{"formula": "Zn3BeAl8O16", "sg": "P63mc", "xc": "DFT (r2SCAN)", "energy of formation [eV/atom]": -2.98}
{"formula": "tetragonal Y2Mo2O7", "sg": "I41/a", "xc": "r2SCAN+U, an upper bound", "depth of the polar well [meV per atom]": 0.0, "barrier to reversing the polarisation [meV per atom]": 0.0}
{"formula": "rhombohedral La2GaAlO6", "sg": "R-3", "xc": "hybrid DFT (HSE06)", "computed least direct gap [eV]": 5.84, "computed band gap with spin-orbit coupling [eV]": 5.75}
{"formula": "monoclinic K2InAlSn4", "sg": "Cc", "case": "temperature: 900, bands: hse06, carriers: electrons, doping: 19", "xc": "r2SCAN's bands fitted to HSE06's (with spin-orbit coupling)", "band gap of the bands used, in HSE06 with spin-orbit coupling [eV]": 0.82}
{"formula": "tetragonal MgMnVF6", "sg": "P42nm", "xc": "r2SCAN+U", "shear modulus [GPa]": 36, "Young's modulus [GPa]": 97}
{"formula": "rhombohedral LiSc2HfO2N2", "sg": "R-3m", "xc": "r2SCAN+rVV10", "density [g/cm³]": 6.47, "energy above competing phases [meV/atom]": 45, "cohesive energy [eV/atom]": 6.70, "states at Fermi level [per eV per atom]": 0.11}
{"formula": "Bi2MnTiO6", "sg": "P21", "xc": "r2SCAN+U", "volume [Å³/atom]": 13.4}
{"formula": "orthorhombic TaON (tantalum oxynitride)", "sg": "Pca21", "xc": "hybrid DFT (HSE06)", "computed band gap [eV]": 3.24, "experimental value": "TaON (P21/c): band gap = 2.5 eV"}
{"formula": "monoclinic MnFeB", "sg": "C2/m", "xc": "DFT (r2SCAN)", "density [g/cm³]": 7.14, "energy above competing phases [meV/atom]": 88, "cohesive energy [eV/atom]": 4.92, "states at Fermi level [per eV per atom]": 0.39}
{"formula": "orthorhombic BaGaSi5", "sg": "Pnma", "xc": "DFT (r2SCAN)", "volume [Å³/atom]": 20.7}
{"formula": "YBiHf2O7", "sg": "Cc", "xc": "hybrid DFT (HSE06)", "computed least direct gap [eV]": 5.08}
{"formula": "HoCuO3", "sg": "Pnma", "xc": "r2SCAN+U", "bulk modulus [GPa]": 149}